Simulation summary

1. Ba2HfSe4 in I4/mmm, +1.5% biaxial strain parallel to (001): DFT-PBEsol volume 31.0 Å³/atom